Simulation summary

TlInF6 (#148) by r2SCAN (remark: doubtful: it relaxed to a cell whose proportions differ from the given one's by over 8%) → volume per atom 15 Å3/atom
RuPdCo6 (#25) by PET-OMat-S (machine-learned potential) → volume per atom 12 Å3/atom
Hf4Ba5Se13 (#139) by MACE-MPA-0 (machine-learned potential) → volume per atom 30 Å3/atom
Ni3PdTi2HfP4 (#6), at 8 GPa by PET-MAD-S 1.6 (machine-learned potential) → volume per atom 14 Å3/atom